First-principles data

r2SCAN+rVV10 predicts that the reaction Ru(PhEt)* + H2 → Ru(H2)* + PhEt on amorphous WO3 with 4.1 OH per nm² (a model of tungsten's native oxide), carrying the product of Ru(PhEt)(Et-chd) → Ru(PhEt)* + Et-chd (1.46 nm² cell) (remark: one patch of a glass that a learned potential made; the precursor's own reaction is doubtful; the saddle covers only an earlier part of the step) has a Ru–H separation at the saddle point for the bond that forms of 2.23 Å, a Ru-C interatomic distance at the TS geometry (min. of 6 bonds broken in the reaction) of 2.16 Å, a longest ruthenium–carbon distance in the transition state among the 6 such bonds broken in the reaction of 2.21 Å and a lower limit on the imaginary-mode wavenumber at the TS of 86 cm^-1.